r2SCAN-D4//ωB97X-D3(BJ) gives the gas-phase ligand exchange Cu(acac)2 + SiCl4 → Cu(acac)Cl + SiCl3OC(CH3)(CHC(CH3)(O)) (acac: acetylacetonate) (remark: not checked against measurements) an enthalpy of reaction at 298 K of 38.5 kJ/mol.
r2SCAN on HSE06 geometries gives Al on Hf's site next to interstitial Cu in monoclinic HfO2 (P21/c) (charge +1, spin 1/2, about C1 symmetry, nucleus: Cu with 5 O at 1.90 to 2.30 Å, 1 Al at 2.49 Å and 1 Hf at 2.69 Å, part of the defect and with the most spin) (remark: transition-metal guests' couplings missed their lab check; much of the isotropic part may be the PAW potential's error; the orbital term is left out, and may be large) a copper-63 isotropic hyperfine parameter of -310 MHz.
transition-state theory with Eckart tunneling on PW6B95-D3(BJ)//ωB97X-D3(BJ) predicts that the gas-phase silylation reaction CoCl₂ + Si₂H₆ → Co(SiH₃)Cl + SiH₃Cl (remark: not checked against measurements) has a decadic logarithm of the reaction rate constant in cm³ per molecule per second at 100 °C in the high-pressure limit of -22.9, a decadic logarithm of the reaction rate constant in cm³ per molecule per second at 200 °C in the high-pressure limit of -20.8, a decadic logarithm of the reaction rate constant in cm³ per molecule per second at 300 °C in the high-pressure limit of -19.5 and a decadic logarithm of the reaction rate constant in cm³ per molecule per second at 400 °C in the high-pressure limit of -18.5.
rev-vdW-DF2 gives the band of the Ga-O stretch of OH bonded to Ga and Hf (one mode per cell) at the reacting site after the step O-H* + HfCl4 → O-HfCl3* + HCl on InGaZnO₄ (amorphous, surface OH: 6.9 nm⁻²) (supercell cross-section 1.2 nm²) (remark: such values missed their lab check in r2SCAN+rVV10; one small patch, and a learned potential made the glass; the product may have lower forms) a harmonic wavenumber of 483 cm^-1.
harmonic transition-state theory on r2SCAN+rVV10//rev-vdW-DF2 gives the reaction CH3OH* → CH2OH* + H* on Ru(0001) precovered with 1.3 dmpd per nm² (1.59 nm² cell, dmpd: 2,4-dimethylpentadienyl) (remark: the same calculation in rev-vdW-DF2 missed its lab check on clean surfaces' barriers) a log10 of the rate constant of the forward reaction in s⁻¹ at 200 °C of 6.4, a log10 of the rate constant of the forward reaction in s⁻¹ at 300 °C of 7.4, a log10 of the rate constant of the forward reaction in s⁻¹ at 400 °C of 8.1 and a log10 of the reverse rate constant in s⁻¹ at 300 °C, per site at unit coverages of 5.4.
HSE06 gives interstitial H in the near-interface region of the Al₂SiO₅/GaN(0001) system (2.5 Å into the amorphous Al2SiO5 from interface 1, the Ga face, (0001), of GaN against Al2SiO5, bonded to 1 O at charge +1, bonded to 1 Al + 1 Si at charge -1) (remark: one site in one model; one charge is only metastable; includes a wider rearrangement of the stack; this method missed its lab check) a thermodynamic charge-state transition energy (+1/-1) from the valence band top of GaN of 3.25 eV, a (+1/-1) charge transition level below the CBM of GaN of -0.04 eV, a trap energy E_T − E_V for the +1/-1 transition, with respect to the a-Al₂SiO₅ valence band of 4.07 eV and a (+1/-1) charge transition level below the CBM of amorphous Al₂SiO₅ of 1.65 eV.
PBEsol on HSE06 geometries predicts that S incorporated on the O sublattice (SO) in ZnO (charge +1, spin 1/2, about C1 symmetry, nucleus: Zn with 3 O at 1.95 to 1.96 Å and 1 S at 2.26 Å, 2.26 Å from the atom with the most spin) (remark: this charge is never the stable one; not fully relaxed; probably depends on the cell's size; sensitive to the k-mesh; the isotropic part lacks core polarization) has an a_iso(⁶⁷Zn) of -3.92 MHz and an axial component (A∥ − A_iso)/2 of the ⁶⁷Zn hyperfine tensor of -0.84 MHz.
HSE06 gives C on O's site next to Hf on Zr's site in monoclinic ZrO2 (P21/c) (charge +3, spin 1/2, on the O site with 3 Zr at a mean 2.09 Å, about C1 symmetry, nucleus: O with 1 C at 1.39 Å and 3 Zr at 2.21 to 2.63 Å, 1.39 Å from the atom with the most spin) an oxygen-17 hyperfine interaction tensor eigenvalue closest to zero of 3.13 MHz, a principal component of A(¹⁷O) with the second-largest magnitude of 6.46 MHz, a ¹⁷O A-tensor eigenvalue of largest magnitude of -39.7 MHz and a core contribution to the ¹⁷O Fermi contact term of 10.6 MHz.
r²SCAN predicts that an In atom (bonded to 6 O; 2.60 Å from the defect) at interstitial H (charge -1; as a hydroxyl; nearest metals Ga at 2.3 Å, Ga at 2.6 Å, In at 2.6 Å, In at 2.9 Å and Ga at 3.1 Å) in indium gallium oxide (amorphous, 1 In per 1 Ga) (remark: such values missed their lab check, which had only other elements; a learned potential made the glass; metals trap two of the electrons, and in HSE06 such forms are almost never as stable as charge +1; includes a lasting rearrangement of the glass) has a QCC C_Q for In-115 of 266 MHz and a quadrupolar asymmetry parameter η_Q of 0.29.
r2SCAN+rVV10 gives a surface Si atom (bonded to 3 Ge, and to F of the adsorbate; 0.4 Å below the adsorbate-free surface's top heavy atom) beside reacted F2 (split into 2 × F (on Si)) on bare Si₀.₅Ge₀.₅(100) in the p(2×2) buckled-dimer reconstruction (surface concentration Γ = 0.82 nm⁻²) (remark: one random arrangement of the alloy; other products may be lower) a shortest Si–Ge bond length of 2.41 Å, a longest Si–Ge bond length of 2.50 Å and a length of the Si-F bond to the adsorbed species of 1.61 Å.
HSE06 on r2SCAN geometries predicts that an O atom (bonded to 2 In and 1 Ga at 1.83 to 2.25 Å) in amorphous In-Ga-Zn oxide (In:Ga:Zn = 3:1:1) (defect-free, quenched sample 5) (remark: such values missed their lab check; a learned potential made the glass) has an electric quadrupole coupling constant C_Q of the O-17 nucleus of -5.62 MHz.
HSE06 on r2SCAN geometries gives an In atom (bonded to 5 O and 1 H; to 6 O without the defect; 2.00 Å from the defect) at interstitial H (charge -1; as H on metal; nearest metals In at 2.0 Å, In at 2.0 Å, Ga at 3.0 Å, Ga at 3.2 Å and In at 3.5 Å) in indium gallium oxide (amorphous, 2 In per 1 Ga) (remark: such values missed their lab check, which had only other elements; a learned potential made the glass; usually not the lowest form at this charge; includes a lasting rearrangement of the glass) a QCC C_Q for In-115 of 215 MHz.
HSE06 on r2SCAN geometries predicts that a Zn atom (bonded to 3 O and 1 H; to 4 O without the defect; 1.76 Å from the defect) at an O vacancy holding one H (charge +1; as H on metal; the missing O was bonded to 1 Ga and 2 Zn; nearest metals Ga at 1.7 Å, Zn at 1.9 Å, Zn at 3.3 Å, Zn at 3.3 Å and Ga at 3.3 Å) in gallium zinc oxide (amorphous, 1 Ga per 2 Zn) (remark: such values missed their lab check; a learned potential made the glass) has a C_Q(⁶⁷Zn) of 16.1 MHz.
harmonic transition-state theory on RPBE//rev-vdW-DF2 gives Mo(C₆H₆)₂* → Mo(C₆H₆)* + C₆H₆* on Si-terminated Mo₅Si₃(110) (remark: the path may rise further; only an estimate, as no saddle converged) a log10 of the rate constant of the forward reaction in s⁻¹ at 200 °C of -15.5, a log10 of the rate constant of the forward reaction in s⁻¹ at 300 °C of -10.4, a log10 of the rate constant of the forward reaction in s⁻¹ at 400 °C of -6.9, a log10 of the reverse rate constant in s⁻¹ at 300 °C, per site at unit coverages of -19.5 and a log10 of the probability of reaction per surface impingement from the gas at 300 °C of -26.0.
ωB97X-D3(BJ) gives the transition state of the gas-phase ligand exchange NbH3Cp2 + AlCl3 → NbH2Cp2Cl + AlHCl2 (singlet-state reaction) a distance between the Al and H atoms of the bond being made of 1.60 Å and a Mayer bond order of the forming Al-H bond of 0.66.
G0W0@ωB97X-D3(BJ)//ωB97X-D3(BJ) gives gaseous ZrCl(NMe2)2 (name: chlorobis(dimethylamido)zirconium) (remark: not checked against measurements) a BE of occupied level 7 (levels counted from the highest, degeneracies grouped) of 11.8 eV, a BE of occupied level 8 (levels counted from the highest, degeneracies grouped) of 11.9 eV, a BE of occupied level 9 (levels counted from the highest, degeneracies grouped) of 13.2 eV, a BE of occupied level 10 (levels counted from the highest, degeneracies grouped) of 13.5 eV, a BE of occupied level 11 (levels counted from the highest, degeneracies grouped) of 14.1 eV and a BE of occupied level 12 (levels counted from the highest, degeneracies grouped) of 15.3 eV.
rev-vdW-DF2 gives the reaction Al(hfac)(CH3)* → Al(CH3)* + hfac* on Al/Cu-terminated η2-CuAl(001) (axes b < c < a) (hfac: hexafluoroacetylacetonate) (remark: this method puts whole depositions too far uphill) a surface reaction energy ΔE, each adsorbate in its own cell of 1.19 eV.
r²SCAN gives a Zn atom (bonded to 4 O; 3.38 Å from the defect) at interstitial H (charge +1; as a hydroxyl; nearest metals Ga at 2.3 Å, Ga at 2.4 Å, Zn at 2.5 Å, Zn at 2.9 Å and Ga at 3.1 Å) in amorphous In-Ga-Zn oxide (In:Ga:Zn = 1:3:2) (remark: not checked against measurements; a learned potential made the glass; includes a lasting rearrangement of the glass; without the cell's charged background, about 0.2 eV higher per unit of positive charge; with the core hole its sign may differ) an initial-state ΔBE(Zn 1s) vs. the Zn mean in the defect-free film of 0.02 eV and an initial-state ΔBE(Zn 1s) vs. the same atom without the defect of 0.00 eV.
CCSD(T) with measured sublimation enthalpies gives the reaction Ni(acac)2(g) + CH3OH(g) → Ni(s) + 2 Hacac(g) + HCHO(g) (Hacac: acetylacetone (enol), acac: acetylacetonate) an enthalpy of reaction at 298 K of 0.83 eV.
harmonic transition-state theory on rev-vdW-DF2 predicts that the reaction Co(CH₂CHCH₂)(CO)₃* → Co(CH₂CHCH₂)(CO)₂* + CO* on Co/Si-terminated CoSi(100) precovered with 2.6 CH₂CHCH₂ per nm² (cell cross-section 1.56 nm^2) (remark: this method missed its lab check on clean surfaces' barriers; the barrier may be too high, as the path starts above the reactants' lowest state; may be too fast, as any rise to the separated fragments isn't counted) has a log10 of the rate constant of the forward reaction in s⁻¹ at 200 °C of 4.2, a log10 of the rate constant of the forward reaction in s⁻¹ at 300 °C of 5.9 and a log10 of the rate constant of the forward reaction in s⁻¹ at 400 °C of 7.1.
r²SCAN gives a Ga atom (bonded to 4 O; 2.73 Å from the defect) at interstitial H (charge +1; as a hydroxyl; nearest metals Ga at 2.3 Å, Zn at 2.3 Å, Ga at 2.6 Å, Ga at 2.7 Å and Ga at 2.8 Å) in gallium zinc oxide (amorphous, 5 Ga per 1 Zn) (remark: not checked against measurements; a learned potential made the glass; includes a lasting rearrangement of the glass; without the cell's charged background, about 0.2 eV higher per unit of positive charge; with the core hole its sign may differ) an initial-state ΔBE(Ga 1s) vs. the Ga mean in the defect-free film of -0.28 eV and an initial-state ΔBE(Ga 1s) vs. the same atom without the defect of 0.12 eV.
LAK on r2SCAN geometries gives an H atom (neighbours Ga at 1.62 Å (which has 4 O), In at 2.40 Å (5 O); nearest O at 2.51 and 2.51 Å) at an O vacancy holding one H (charge +1; as H on metal; the missing O was bonded to 2 In, 1 Ga and 1 Zn; nearest metals Ga at 1.8 Å, Zn at 2.1 Å, In at 2.2 Å, In at 2.5 Å and In at 3.4 Å) in amorphous In-Ga-Zn-O (In:Ga:Zn = 3:2:1) (remark: such values missed their lab check, which had only other elements; a learned potential made the glass) a ²H QCC (C_Q) of 0.068 MHz and a quadrupolar asymmetry parameter η_Q of 0.10.
transition-state theory with Eckart tunneling on r2SCAN-D4//ωB97X-D3(BJ) gives the gas-phase ligand exchange TiCpCl3 + Al(CH3)3 → Ti(CH3)Cl3 + Al(CH3)2Cp (remark: not checked against measurements; a lower saddle may exist) a decadic logarithm of the reaction rate constant in cm³ per molecule per second at 100 °C in the high-pressure limit of -36.9, a decadic logarithm of the reaction rate constant in cm³ per molecule per second at 200 °C in the high-pressure limit of -32.6, a decadic logarithm of the reaction rate constant in cm³ per molecule per second at 300 °C in the high-pressure limit of -29.8 and a decadic logarithm of the reaction rate constant in cm³ per molecule per second at 400 °C in the high-pressure limit of -27.7.
r²SCAN gives the 11 non-hydroxyl O atoms (those within 4 Å of the defect) at interstitial H (charge +1; as a hydroxyl; nearest metals Zn at 2.4 Å, In at 2.5 Å, Zn at 2.5 Å, In at 2.9 Å and Zn at 3.1 Å) in amorphous In-Zn oxide (In:Zn = 2:1) (remark: not checked against measurements; a learned potential made the glass; without the cell's charged background, about 0.2 eV higher per unit of positive charge) a mean initial-state O 1s core-level shift (CLS) in binding energy vs. the same atoms without the defect of 0.15 eV.
r2SCAN on r2SCAN+rVV10 geometries predicts that a C atom (bonded to H and 2 C, and to W of the surface; C-C 1.47 to 1.49 Å, C-surface W 2.11 Å) of intact adsorbed Mo(C6H6)2 on clean W(110) surface (surface concentration Γ = 0.88 nm⁻²) (remark: partly dissociated, with a bond stretched by over 18%) has a Q_Bader of C (ground state) of -0.27 e, a final-state Bader charge of C, including the core-hole charge of -1.17 e and an adsorbate's uptake of Bader electrons in response to core ionisation (overstates the charge transfer) of 0.89.
r2SCAN+rVV10//rev-vdW-DF2 predicts that SiHCl2 adsorbed on Si-terminated MnP-type RhSi(011) (axes b < a < c) precovered with 12.6 Si per nm² (1.58 nm² cell) (remark: the same calculation in rev-vdW-DF2 missed its lab check on clean surfaces; an adsorbed state may be short-lived; the search may have missed a lower arrangement of the layer) has an adsorption energy relative to that on the clean surface (positive = destabilized) of 0.67 eV.
TASK on r2SCAN geometries gives Be-substituted InAlP₂ (P-4m2, 12.5% of the Al sublattice, dopant concentration 1.4×10²¹ cm⁻³) (ordered alloy, neutral dopants in a periodic supercell, undoped r2SCAN lattice parameters, without SOC) (remark: not checked against measurements) a Fermi level depth below the valence band maximum (undoped host, rigid-band approximation, same hole concentration) of 0.307 eV and a DOS at the Fermi level in the rigid-band approximation (undoped host, same hole density) of 9e+21 per eV per cm³.
r²SCAN predicts that rock salt AlN with Sr on 4.17% of the cation sites and Si on 4.17% of the cation sites (stress-free, one quasi-random Al44Sr2Si2N48 cell) (remark: not checked against measurements) has a lattice parameter a of 4.099 Å.
rev-vdW-DF2 predicts that pyridine adsorbed on bare tetragonal W2N(001), of the β-Mo2N type (coverage 0.68 per nm², intact) (remark: the same calculation in r2SCAN+rVV10 missed its lab check; the surface is metastable, as it has a lower form) has an E_ad (negative values indicate attraction to the surface) of -3.44 eV.
LC-ωPBE-D3(BJ)/SMD//B3LYP-D4 predicts that the aqueous cleavage of the Si-Si bond of SiHF-Si on an edge of a ten-atom cage cut from silicon and capped with H, as on a (100) face (a cluster model of silicon) by F⁻ with NH4⁺ (3 further explicit waters, etchant at 1 mol/L, its parts already together, associative path) (remark: this method missed its lab check; the change with temperature is unreliable; B3LYP-D4 and ωB97M-V disagree, so the saddle may be misplaced) has a log10 of the reaction rate per bond in 1/s from the Eyring equation at 80 °C with the preassociated etchant complex at 1 M of -0.4.
r2SCAN molecular dynamics gives the recoil ejection of F from the surface of H-passivated Si(111) (initially one H per top-layer Si) with HF added at a coverage of 3.5 nm⁻² (kick along the outward normal to the F atom, which has 1 F-Si bond to the surface and lies 0.28 Å below the highest atom, 1.15 nm² cell at 0 K, one trajectory after a recoil of 4.66 eV, the departing fragment being the kicked atoms with any ligands that hung on them, less any that have broken away) (remark: may be off, as the trajectory didn't conserve energy well) a departing fragment's kinetic energy normal to the surface at 8.06 fs of 3.73 eV, a departing fragment's kinetic energy normal to the surface at 17.01 fs of 1.99 eV, a departing fragment's kinetic energy normal to the surface at 36.51 fs of 0.11 eV, a departing fragment's kinetic energy normal to the surface at 56.01 fs of 0.80 eV, a departing fragment's kinetic energy normal to the surface at 146.01 fs of 0.06 eV and a departing fragment's kinetic energy normal to the surface at 285.51 fs of 0.50 eV.
ωB97X-D3(BJ) gives the product complex of the gas-phase protolysis Ti(N(CH3)2)3Cp + HI → Ti(N(CH3)2)3I + CpH (spin multiplicity 1) a H–C distance (bond formed in the reaction) of 1.11 Å and a bond order (Mayer) of the H–C bond formed on going from reactants to products of 0.91.